We ran PBE on RuCoSi2 (P21) and found that its magnetic moment is 0.22 Bohr magnetons per atom. We ran PBEsol on a GaAl2P2N(100) slab (Imm2) (film 7.2 angstroms in thickness) and found that its electron affinity is 4.58 eV. We ran r²SCAN on a Ni(110) slab (film 18.4 angstroms in thickness) and found that its magnetic moment is 0.73 Bohr magnetons per atom. When a Mg3ZnCd2Te6(010) slab (Cm) (film 20.4 angstroms in thickness) is calculated with r²SCAN, the theoretical band gap E_g is 2.13 eV.